First-principles data

formula & symmetry & case & functional & remark & result \\
\hline
amorphous oxide of Ga and Zn in the atomic ratio 5:1 & - & Ga atom (bonded to 5 O; to 4 O without the defect; 3.58 Å from the defect) at an O vacancy (charge +2; the missing O was bonded to 2 Ga and 1 Zn; nearest metals Ga at 2.0 Å, Ga at 2.1 Å, Zn at 2.5 Å, Ga at 3.6 Å and Zn at 3.7 Å) & HSE06 on r²SCAN geometries & such values missed their lab check; a learned potential made the glass & ⁷¹Ga quadrupole coupling constant (C_Q) 9.0 MHz \\
product-complex minimum on the gas-phase potential energy surface for the protolysis Pt(CH2CHCH2)2 + CH3CH2OH → Pt(CH2CHCH2)(CH3CH2O) + CH3CHCH2 & - & calculated as a singlet & r²SCAN-D4//ωB97X-D3(BJ) & not checked against measurements & ΔH_298 with respect to the isolated reactants -26.4 kJ mol⁻¹ \\
zinc-blende ZnSe & F-43m & P on Zn's site, charge +1, no free-carrier scattering, 1e20 defects/cm³ & PBEsol (partly with r²SCAN force constants) + T-matrix and Boltzmann transport & the same calculation in r2SCAN missed its lab check on dopants that give free carriers; the defect's scattering is probably a little low; from a small supercell, whose images affect the defect strongly & drop in κ_lat at T = 300 K 52 %; 300 K thermal resistivity rise due to defects 60 m K/kW \\
monoclinic HfO2 & P21/c & Ca on Hf's site next to Ta on Hf's site, charge -2, spin 1/2, about C1 symmetry, nucleus: Ca with 7 O at 2.21 to 2.42 Å, part of the defect, 3.28 Å from the atom with the most spin & HSE06 & the isotropic part lacks core polarization & smallest principal ⁴³Ca hyperfine interaction constant by absolute value -0.22 MHz; Ca-43 hyperfine principal value with the intermediate modulus -0.25 MHz; largest-magnitude principal value of the ⁴³Ca hyperfine tensor -0.64 MHz \\
a-In2O3 & - & O atom (bonded to 4 In; 2.48 Å from the defect) at an O vacancy holding one H (charge -1; as H on metal; the missing O was bonded to 3 In; nearest metals In at 1.7 Å, In at 1.9 Å, In at 2.2 Å, In at 3.3 Å and In at 3.7 Å) & r2SCAN & not checked against measurements; a learned potential made the glass; the structure isn't a minimum in HSE06; it may ionize in a larger cell; metals trap two of the electrons, and in HSE06 such forms are almost never as stable as charge +1; without the cell's charged background, about 0.2 eV higher per unit of positive charge; with the core hole its sign may differ & initial-state O 1s core-level shift (CLS) from the mean O binding energy in the defect-free film -0.24 eV; ΔEB(O 1s, initial state) with respect to the same site in the defect-free cell -0.22 eV \\
amorphous oxide with a metal composition of In:Ga:Zn = 1:1:4 & - & O atom (bonded to 2 In and 2 Zn; 2.97 Å from the defect) at an O vacancy (charge 0; the missing O was bonded to 2 In and 2 Zn; nearest metals In at 1.5 Å, Zn at 1.8 Å, Zn at 2.2 Å, Ga at 3.0 Å and In at 3.1 Å) & r2SCAN & not checked against measurements; a learned potential made the glass; with the core hole its sign may differ & initial-state O 1s core-level shift (CLS) from the mean O binding energy in the defect-free film -0.23 eV; ΔEB(O 1s, initial state) with respect to the same site in the defect-free cell -0.01 eV \\
a CuInP2S6-type monolayer of CuGaP2S6 & - & in a form with the mobile ion in the middle plane, moved towards the other metal, on the polar form's lattice & r²SCAN+rVV10 & not checked against measurements & ΔE relative to the polar state 216.85 meV per 10-atom cell \\
an extra C atom in amorphous W64B20N16 & - & in one cell, at the highest saddle of the easiest endless path, with nearby atoms W 1.95, W 1.97, W 2.04, W 2.48 Å away, without zero-point energy & PBEsol on rescaled r²SCAN geometries & not checked against measurements; a site's energy may be too low, if the glass itself settled; a most stable site has a host atom moved to another place, and a lower one may have been missed; for H in metallic glasses such barriers are mostly above the measured ones; a learned potential made the glass & energy barrier to diffusion E_diff 3.10 eV \\
diffusion of O in bulk bcc Mo & - & - & r2SCAN & this method missed its lab check; the path in the bulk is nearly flat, and its top is unsure & migration energy of the O interstitial 0.02 eV \\
polar o-ZrO2 with 12.5% of the cations replaced by Ti & - & (001) layer under equibiaxial strain of -2%, one Zr28Ti4O64 special quasi-random cell, domain-wall-free switching through Pbcm with oxygen displaced across the cation layers & r2SCAN & not checked against measurements & barrier height for polarization switching 95.2 meV per formula unit; relative energy of the reversed state (initial state = 0, dopants not redistributed) -0.1 meV per formula unit; switched charge density along c divided by two (Ps) 66.9 μC cm⁻² \\
Ge–O bond cleavage of the Ge(GeH3)(OH)2–OGeH3 cluster (native GeOx model) by HF in water & - & 3 added explicit waters, c(etchant) = 1 mol/L, along the associative path & ωB97M-V/SMD//B3LYP-D4 & this method missed its lab check & ΔG‡ component at 25 °C from the electronic energy in vacuum 1.6 kJ mol⁻¹; ΔΔG‡_solv (continuum model, 25 °C) -6.3 kJ mol⁻¹; ΔZPE‡ at 25 °C 7.3 kJ mol⁻¹; thermal enthalpy component of the free energy barrier at 25 °C 1.1 kJ mol⁻¹; contribution of the entropy of activation to ΔG‡ at 25 °C (−TΔS‡) 50.8 kJ mol⁻¹ \\
amorphous oxide with a metal composition of In:Ga:Zn = 3:2:1 & - & O atom (bonded to 2 In and 1 Zn; 3.87 Å from the defect) at interstitial H (charge -1; as H on metal; nearest metals Zn at 1.8 Å, In at 1.9 Å, Ga at 2.6 Å, Ga at 3.0 Å and In at 3.0 Å) & r2SCAN & such values missed their lab check; a learned potential made the glass; usually not the lowest form at this charge; the sign means little, as η is near 1 & nuclear quadrupole coupling constant C_Q of ¹⁷O -3.86 MHz; η (EFG) 0.97 \\